a-La₀.₅₁Hf₀.₃₉Zr₀.₁O₁.₄₉₆N₀.₁₆₆ by r2SCAN (remark: a learned potential made the glass) → εs 22.239
a-(ZnO)₀.₆₆₃(MgO)₀.₂₃₂(Ga₂O₃)₀.₀₆₁(In₂O₃)₀.₀₄₄ by r2SCAN (remark: a learned potential made the glass) → εs 10.909
a-(Ta₂O₅)₀.₇₂₄(SiO₂)₀.₂₇₆ by r2SCAN (remark: a learned potential made the glass) → εs 12.910
amorphous In38Sn31Zn31 oxide by r2SCAN (remark: a learned potential made the glass) → εs 15.523
a-(Al₂O₃)₀.₇₂₇(B₂O₃)₀.₀₉₁(SiO₂)₀.₁₈₂ by r2SCAN (remark: a learned potential made the glass) → εs 7.438
a-Si₀.₆₅Al₀.₃Ca₀.₀₅O₀.₆₈₆N₀.₇₄₃ by r2SCAN (remark: a learned potential made the glass) → εs 8.311
a-(ZrO₂)₀.₈₄₄(La₂O₃)₀.₁₅₆ by r2SCAN (remark: a learned potential made the glass) → εs 24.324
a-(Al₂O₃)₀.₇₀₁(La₂O₃)₀.₁₆₈(HfO₂)₀.₁₃₁ by r2SCAN (remark: a learned potential made the glass) → εs 12.508
a-Hf₀.₃₇Si₀.₃₇Zr₀.₂₆O₁.₈₂₅N₀.₁₁₇ by r2SCAN (remark: a learned potential made the glass) → εs 13.975
a-Hf₀.₅Mg₀.₅O₀.₆₇₃N₀.₅₅₁ by r2SCAN (remark: a learned potential made the glass) → εs 16.968
a-Al₀.₉₃Sr₀.₀₇O₀.₈₉₂N₀.₃₈₂ by r2SCAN (remark: a learned potential made the glass) → εs 9.148
a-(HfO₂)₀.₇₁₉(SiO₂)₀.₂₄(Y₂O₃)₀.₀₄₂ by r2SCAN (remark: a learned potential made the glass) → εs 14.999
a-(Ta₂O₅)₀.₂₇₄(TiO₂)₀.₄₂(SiO₂)₀.₃₀₆ by r2SCAN (remark: a learned potential made the glass) → εs 15.859
a-(Al₂O₃)₀.₃₅₁(SiO₂)₀.₃₅₈(Y₂O₃)₀.₁₄₂(TiO₂)₀.₁₄₉ by r2SCAN (remark: a learned potential made the glass) → εs 9.369
a-(HfO₂)₀.₇₅₈(Al₂O₃)₀.₂₄₂ by r2SCAN (remark: a learned potential made the glass) → εs 15.351
a-Ge₂₇Si₃₁Se₂₀S₂₂ (at.%) by r2SCAN (remark: a learned potential made the glass) → εs 11.128